Computed values

Si–C bond cleavage in the SiC or SiCO cluster model Si(OH)3-CH(SiH3)2 by F⁻ in aqueous solution, 3 extra explicit H2O, [etchant] = 1 M, associative pathway; ωB97M-V/SMD//B3LYP-D4 (remark: this method missed its lab check); gas-phase electronic part of the Gibbs energy barrier at 25 °C -63.8 kJ/mol; continuum solvation part of the Gibbs energy barrier at 25 °C 101.7 kJ/mol; zero-point part of the Gibbs energy barrier at 25 °C 10.5 kJ/mol; thermal enthalpy part of the Gibbs energy barrier at 25 °C -4.0 kJ/mol; entropic (-TΔS) part of the Gibbs energy barrier at 25 °C 62.6 kJ/mol
Ge-Si bond breaking by HF2⁻(aq) in SiGe modeled as a Ge(SiH3)(OH)2-SiH3 cluster, 2 extra explicit H2O, [etchant] = 1 M, associative pathway; ωB97M-V/SMD//B3LYP-D4 (remark: this method missed its lab check; ωB97M-V's barriers for Ge and SiGe are far above those from measured etch rates); gas-phase electronic part of the Gibbs energy barrier at 25 °C 12.1 kJ/mol; continuum solvation part of the Gibbs energy barrier at 25 °C 73.5 kJ/mol; zero-point part of the Gibbs energy barrier at 25 °C 1.2 kJ/mol; thermal enthalpy part of the Gibbs energy barrier at 25 °C 3.6 kJ/mol; entropic (-TΔS) part of the Gibbs energy barrier at 25 °C 41.6 kJ/mol
reaction of Si(NH2)2F-NHSiH3 (Si3N4 cluster model) with two HF in water to break the Si–N bond, extra explicit H2O: 3, etchant: 1 mol/L, preassociated, mechanism: associative; ωB97M-V/SMD//B3LYP-D4 (remark: this method missed its lab check; probably overstates the barrier, as another protonated group would leave first; ωB97M-V's Si-N barriers are far below those from measured etch rates); gas-phase electronic part of the Gibbs energy barrier at 25 °C 46.3 kJ/mol; continuum solvation part of the Gibbs energy barrier at 25 °C 19.8 kJ/mol; zero-point part of the Gibbs energy barrier at 25 °C -10.7 kJ/mol; thermal enthalpy part of the Gibbs energy barrier at 25 °C 0.8 kJ/mol; entropic (-TΔS) part of the Gibbs energy barrier at 25 °C -3.5 kJ/mol
the aqueous oxidation of the Si-Si bond of SiH(OSiH3)2-SiH3 (a cluster model of silicon's native oxide) by peracetic acid, 3 further explicit waters, etchant at 1 mol/L, multistep oxidation; ωB97M-V/SMD//B3LYP-D4 (remark: this method missed its lab check); gas-phase electronic part of the Gibbs energy barrier at 25 °C 54.3 kJ/mol; continuum solvation part of the Gibbs energy barrier at 25 °C -35.0 kJ/mol; zero-point part of the Gibbs energy barrier at 25 °C 1.5 kJ/mol; thermal enthalpy part of the Gibbs energy barrier at 25 °C -2.9 kJ/mol; entropic (-TΔS) part of the Gibbs energy barrier at 25 °C 63.5 kJ/mol
neutral Ge–Si bond hydrolysis in Ge(OH)2F–SiH3 (SiGe cluster model) in water, +3 explicit H2O, pure H2O, associative; ωB97M-V/SMD//B3LYP-D4 (remark: this method missed its lab check; ωB97M-V's barriers for Ge and SiGe are far above those from measured etch rates); gas-phase electronic part of the Gibbs energy barrier at 25 °C 161.2 kJ/mol; continuum solvation part of the Gibbs energy barrier at 25 °C -20.1 kJ/mol; zero-point part of the Gibbs energy barrier at 25 °C 0.3 kJ/mol; thermal enthalpy part of the Gibbs energy barrier at 25 °C -3.1 kJ/mol; entropic (-TΔS) part of the Gibbs energy barrier at 25 °C 48.7 kJ/mol
Al-O bond-breaking reaction in aqueous etching of Al silicate by the Cl⁻ ion (cluster model Al(OH)2(H2O)-OSi(OH)3), 3 additional explicit water molecules, 1 M etchant, pathway in which the metal first binds the incoming group; ωB97M-V/SMD//B3LYP-D4 (remark: this method missed its lab check; the metal has fewer neighbors than in many solids, so may react far more easily than its film; the metal may hold too few waters; ωB97M-V's barriers on metals are below measured ones; forms with a further bridge, which can be much lower, were left out); gas-phase electronic part of the Gibbs energy barrier at 25 °C 50.2 kJ/mol; continuum solvation part of the Gibbs energy barrier at 25 °C 2.1 kJ/mol; zero-point part of the Gibbs energy barrier at 25 °C 0.2 kJ/mol; thermal enthalpy part of the Gibbs energy barrier at 25 °C -1.8 kJ/mol; entropic (-TΔS) part of the Gibbs energy barrier at 25 °C 4.7 kJ/mol
aqueous cleavage of the Zn-O bond of Zn(OH)(H2O)2-OZn(OH)(H2O)2 (a cluster model of an oxide of In, Ga, Zn or Sn, such as IGZO or ITO) by NH2OH (by its O), 3 additional explicit water molecules, 1 M etchant, pathway in which the metal first binds the incoming group; ωB97M-V/SMD//B3LYP-D4 (remark: this method missed its lab check; the metal has fewer neighbors than in many solids, so may react far more easily than its film; the metal may hold too few waters; ωB97M-V's barriers on metals are below measured ones; forms with a further bridge, which can be much lower, were left out); gas-phase electronic part of the Gibbs energy barrier at 25 °C 32.4 kJ/mol; continuum solvation part of the Gibbs energy barrier at 25 °C 11.6 kJ/mol; zero-point part of the Gibbs energy barrier at 25 °C -3.8 kJ/mol; thermal enthalpy part of the Gibbs energy barrier at 25 °C -1.4 kJ/mol; entropic (-TΔS) part of the Gibbs energy barrier at 25 °C 2.8 kJ/mol
the aqueous oxidation of the Ge-H bond of GeH2(GeH3)-H (a cluster model of germanium) by HO2⁻, 3 further explicit waters, etchant at 1 mol/L, one-step oxidation; ωB97M-V/SMD//B3LYP-D4 (remark: this method missed its lab check; B3LYP-D4 and ωB97M-V disagree, so the saddle may be misplaced; probably too high, as this functional overestimates saddles with a long O-O bond; ωB97M-V's barriers for Ge and SiGe are far above those from measured etch rates); gas-phase electronic part of the Gibbs energy barrier at 25 °C 95.5 kJ/mol; continuum solvation part of the Gibbs energy barrier at 25 °C 2.2 kJ/mol; zero-point part of the Gibbs energy barrier at 25 °C -3.7 kJ/mol; thermal enthalpy part of the Gibbs energy barrier at 25 °C 2.0 kJ/mol; entropic (-TΔS) part of the Gibbs energy barrier at 25 °C 43.9 kJ/mol
the aqueous cleavage of the Si-O bond of Si(OH)2F-OSiH3 (a cluster model of SiO2) by HF2⁻, 3 further explicit waters, etchant at 1 mol/L, associative path; ωB97M-V/SMD//B3LYP-D4 (remark: this method missed its lab check); gas-phase electronic part of the Gibbs energy barrier at 25 °C -85.5 kJ/mol; continuum solvation part of the Gibbs energy barrier at 25 °C 46.5 kJ/mol; zero-point part of the Gibbs energy barrier at 25 °C 17.2 kJ/mol; thermal enthalpy part of the Gibbs energy barrier at 25 °C -3.6 kJ/mol; entropic (-TΔS) part of the Gibbs energy barrier at 25 °C 62.4 kJ/mol
the aqueous cleavage of the Y-O bond of YF2(H2O)-OY(OH)2(H2O) (a cluster model of Y2O3) by HF, 3 further explicit waters, etchant at 1 mol/L, a path on which the metal first binds the new group; ωB97M-V/SMD//B3LYP-D4 (remark: this method missed its lab check; the metal has fewer neighbors than in many solids, so may react far more easily than its film; the metal may hold too few waters; ωB97M-V's barriers on metals are below measured ones; forms with a further bridge, which can be much lower, were left out); gas-phase electronic part of the Gibbs energy barrier at 25 °C 62.4 kJ/mol; continuum solvation part of the Gibbs energy barrier at 25 °C -12.5 kJ/mol; zero-point part of the Gibbs energy barrier at 25 °C -4.3 kJ/mol; thermal enthalpy part of the Gibbs energy barrier at 25 °C -2.4 kJ/mol; entropic (-TΔS) part of the Gibbs energy barrier at 25 °C 3.7 kJ/mol
Al–O bond rupture by aqueous H3PO4 attack on aluminum silicate modeled as the [Al(OH)3–OSi(OH)3]⁻ cluster, 3 additional explicit water molecules, 1 M etchant, pathway in which the metal first binds the incoming group; ωB97M-V/SMD//B3LYP-D4 (remark: this method missed its lab check; the metal has fewer neighbors than in many solids, so may react far more easily than its film; the metal may hold too few waters; ωB97M-V's barriers on metals are below measured ones; forms with a further bridge, which can be much lower, were left out); gas-phase electronic part of the Gibbs energy barrier at 25 °C 82.2 kJ/mol; continuum solvation part of the Gibbs energy barrier at 25 °C -49.9 kJ/mol; zero-point part of the Gibbs energy barrier at 25 °C 2.6 kJ/mol; thermal enthalpy part of the Gibbs energy barrier at 25 °C -7.6 kJ/mol; entropic (-TΔS) part of the Gibbs energy barrier at 25 °C 16.8 kJ/mol
OH⁻-mediated Ga–N bond breaking in aqueous [Ga(OH)3–NH2]⁻ (cluster model for GaN under alkaline conditions), hydrolysis in 1 M etchant with 3 extra explicit solvent waters; ωB97M-V/SMD//B3LYP-D4 (remark: this method missed its lab check; continuum solvation is poor at so high a charge; the metal has fewer neighbors than in many solids, so may react far more easily than its film; the metal may hold too few waters; ωB97M-V's barriers on metals are below measured ones); gas-phase electronic part of the Gibbs energy barrier at 25 °C 279.4 kJ/mol; continuum solvation part of the Gibbs energy barrier at 25 °C -339.5 kJ/mol; zero-point part of the Gibbs energy barrier at 25 °C 17.2 kJ/mol; thermal enthalpy part of the Gibbs energy barrier at 25 °C -4.5 kJ/mol; entropic (-TΔS) part of the Gibbs energy barrier at 25 °C 61.6 kJ/mol
the aqueous cleavage of the Si-N bond of Si(NH2)3-NHSi(OH)3 (a cluster model of silicon nitride) by water, 3 further explicit waters, in pure water, associative path; ωB97M-V/SMD//B3LYP-D4 (remark: this method missed its lab check; probably overstates the barrier, as another protonated group would leave first; ωB97M-V's Si-N barriers are far below those from measured etch rates); gas-phase electronic part of the Gibbs energy barrier at 25 °C 67.9 kJ/mol; continuum solvation part of the Gibbs energy barrier at 25 °C 2.7 kJ/mol; zero-point part of the Gibbs energy barrier at 25 °C -11.4 kJ/mol; thermal enthalpy part of the Gibbs energy barrier at 25 °C -6.5 kJ/mol; entropic (-TΔS) part of the Gibbs energy barrier at 25 °C 12.8 kJ/mol
Si(NH2)3-NHSi(NH2)3 + H3PO4 reaction in water (Si–N bond breaking, silicon nitride cluster model), 3 extra explicit H2O, [etchant] = 1 M, associative pathway; ωB97M-V/SMD//B3LYP-D4 (remark: this method missed its lab check; probably overstates the barrier, as another protonated group would leave first; ωB97M-V's Si-N barriers are far below those from measured etch rates); gas-phase electronic part of the Gibbs energy barrier at 25 °C 131.5 kJ/mol; continuum solvation part of the Gibbs energy barrier at 25 °C -84.5 kJ/mol; zero-point part of the Gibbs energy barrier at 25 °C -10.3 kJ/mol; thermal enthalpy part of the Gibbs energy barrier at 25 °C -0.7 kJ/mol; entropic (-TΔS) part of the Gibbs energy barrier at 25 °C 0.6 kJ/mol
Si-H bond cleavage in Si(GeH3)2F-H (SiGe cluster model) by aqueous HF2⁻, 3 extra explicit H2O, [etchant] = 1 M, associative pathway; ωB97M-V/SMD//B3LYP-D4 (remark: this method missed its lab check; B3LYP-D4 and ωB97M-V disagree, so the saddle may be misplaced); gas-phase electronic part of the Gibbs energy barrier at 25 °C -50.6 kJ/mol; continuum solvation part of the Gibbs energy barrier at 25 °C 50.3 kJ/mol; zero-point part of the Gibbs energy barrier at 25 °C 2.1 kJ/mol; thermal enthalpy part of the Gibbs energy barrier at 25 °C -0.9 kJ/mol; entropic (-TΔS) part of the Gibbs energy barrier at 25 °C 58.0 kJ/mol
cleavage of the Si–N bond in the silicon nitride model cluster SiF3-N(SiH3)2 by aqueous OH⁻ in the presence of N(CH3)4⁺, extra explicit H2O: 3, etchant: 1 mol/L, preassociated, mechanism: associative; ωB97M-V/SMD//B3LYP-D4 (remark: this method missed its lab check; ωB97M-V's Si-N barriers are far below those from measured etch rates); gas-phase electronic part of the Gibbs energy barrier at 25 °C 51.9 kJ/mol; continuum solvation part of the Gibbs energy barrier at 25 °C 42.7 kJ/mol; zero-point part of the Gibbs energy barrier at 25 °C -11.4 kJ/mol; thermal enthalpy part of the Gibbs energy barrier at 25 °C -2.8 kJ/mol; entropic (-TΔS) part of the Gibbs energy barrier at 25 °C 5.7 kJ/mol
the aqueous cleavage of the Ge-H bond of GeH(GeH3)2-H (a cluster model of germanium) by F⁻, 1 further explicit water, etchant at 1 mol/L, direct path with no adduct; ωB97M-V/SMD//B3LYP-D4 (remark: this method missed its lab check; with so few waters the separated reactants lie too high, so the etchant seems too reactive; ωB97M-V's barriers for Ge and SiGe are far above those from measured etch rates); gas-phase electronic part of the Gibbs energy barrier at 25 °C 56.9 kJ/mol; continuum solvation part of the Gibbs energy barrier at 25 °C 58.4 kJ/mol; zero-point part of the Gibbs energy barrier at 25 °C -3.2 kJ/mol; thermal enthalpy part of the Gibbs energy barrier at 25 °C 3.9 kJ/mol; entropic (-TΔS) part of the Gibbs energy barrier at 25 °C 33.4 kJ/mol
In-P bond breaking by OH⁻(aq) in InP modeled as an In(OH)2(H2O)-PH2 cluster, hydrolysis in 1 M etchant with 3 extra explicit solvent waters; ωB97M-V/SMD//B3LYP-D4 (remark: this method missed its lab check; the metal has fewer neighbors than in many solids, so may react far more easily than its film; the metal may hold too few waters; ωB97M-V's barriers on metals are below measured ones); gas-phase electronic part of the Gibbs energy barrier at 25 °C 135.9 kJ/mol; continuum solvation part of the Gibbs energy barrier at 25 °C -11.2 kJ/mol; zero-point part of the Gibbs energy barrier at 25 °C -7.1 kJ/mol; thermal enthalpy part of the Gibbs energy barrier at 25 °C 1.0 kJ/mol; entropic (-TΔS) part of the Gibbs energy barrier at 25 °C -2.8 kJ/mol
Ge–Si oxidation by HO2⁻(aq) in SiGe modeled as the GeH(OH)2-SiH3 cluster, 3 additional explicit water molecules, 1 M etchant, stepwise oxidation; ωB97M-V/SMD//B3LYP-D4 (remark: this method missed its lab check; ωB97M-V's barriers for Ge and SiGe are far above those from measured etch rates); gas-phase electronic part of the Gibbs energy barrier at 25 °C -111.8 kJ/mol; continuum solvation part of the Gibbs energy barrier at 25 °C 77.9 kJ/mol; zero-point part of the Gibbs energy barrier at 25 °C 9.8 kJ/mol; thermal enthalpy part of the Gibbs energy barrier at 25 °C -1.6 kJ/mol; entropic (-TΔS) part of the Gibbs energy barrier at 25 °C 55.8 kJ/mol
F⁻-promoted Ge–Si bond hydrolysis of the SiGe cluster model Ge(SiH3)(OH)2-SiH3 in water, 3 extra explicit H2O, [etchant] = 1 M, associative pathway; ωB97M-V/SMD//B3LYP-D4 (remark: this method missed its lab check; ωB97M-V's barriers for Ge and SiGe are far above those from measured etch rates); gas-phase electronic part of the Gibbs energy barrier at 25 °C -25.0 kJ/mol; continuum solvation part of the Gibbs energy barrier at 25 °C 93.8 kJ/mol; zero-point part of the Gibbs energy barrier at 25 °C 4.4 kJ/mol; thermal enthalpy part of the Gibbs energy barrier at 25 °C -4.8 kJ/mol; entropic (-TΔS) part of the Gibbs energy barrier at 25 °C 64.7 kJ/mol
the aqueous oxidation of the Si-H bond of Si(SiH3)(CH3)(OH)-H (a cluster model of silicon with carbon) by peracetic acid, 3 further explicit waters, etchant at 1 mol/L, multistep oxidation; ωB97M-V/SMD//B3LYP-D4 (remark: this method missed its lab check; a lower path may exist); gas-phase electronic part of the Gibbs energy barrier at 25 °C 57.7 kJ/mol; continuum solvation part of the Gibbs energy barrier at 25 °C 2.9 kJ/mol; zero-point part of the Gibbs energy barrier at 25 °C 2.8 kJ/mol; thermal enthalpy part of the Gibbs energy barrier at 25 °C -2.8 kJ/mol; entropic (-TΔS) part of the Gibbs energy barrier at 25 °C 58.8 kJ/mol
aqueous cleavage of the Si-O bond of Si(CH3)3-OSi(OH)3 (a cluster model of a silylated oxide or low-k film) by H2SO4, 3 additional explicit water molecules, 1 M preassociated etchant, direct pathway without adduct formation; ωB97M-V/SMD//B3LYP-D4 (remark: this method missed its lab check); gas-phase electronic part of the Gibbs energy barrier at 25 °C -41.2 kJ/mol; continuum solvation part of the Gibbs energy barrier at 25 °C 68.4 kJ/mol; zero-point part of the Gibbs energy barrier at 25 °C 10.5 kJ/mol; thermal enthalpy part of the Gibbs energy barrier at 25 °C 0.7 kJ/mol; entropic (-TΔS) part of the Gibbs energy barrier at 25 °C 56.7 kJ/mol
aqueous oxidation of the Ge-Ge bond of GeH2(GeH3)-GeH3 (a cluster model of germanium) by H2O2 with NH3, +3 explicit H2O, [preassociated etchant] = 1 M, one-step oxidation; ωB97M-V/SMD//B3LYP-D4 (remark: this method missed its lab check; probably too high, as this functional overestimates saddles with a long O-O bond; ωB97M-V's barriers for Ge and SiGe are far above those from measured etch rates); gas-phase electronic part of the Gibbs energy barrier at 25 °C 89.9 kJ/mol; continuum solvation part of the Gibbs energy barrier at 25 °C -1.3 kJ/mol; zero-point part of the Gibbs energy barrier at 25 °C 4.6 kJ/mol; thermal enthalpy part of the Gibbs energy barrier at 25 °C 0.5 kJ/mol; entropic (-TΔS) part of the Gibbs energy barrier at 25 °C 54.4 kJ/mol
the aqueous cleavage of the Si-N bond of SiF3-NHSiH3 (a cluster model of silicon nitride) by water, 3 further explicit waters, in pure water, associative path; ωB97M-V/SMD//B3LYP-D4 (remark: this method missed its lab check; ωB97M-V's Si-N barriers are far below those from measured etch rates); gas-phase electronic part of the Gibbs energy barrier at 25 °C -24.6 kJ/mol; continuum solvation part of the Gibbs energy barrier at 25 °C 0.1 kJ/mol; zero-point part of the Gibbs energy barrier at 25 °C 7.1 kJ/mol; thermal enthalpy part of the Gibbs energy barrier at 25 °C 1.0 kJ/mol; entropic (-TΔS) part of the Gibbs energy barrier at 25 °C 41.7 kJ/mol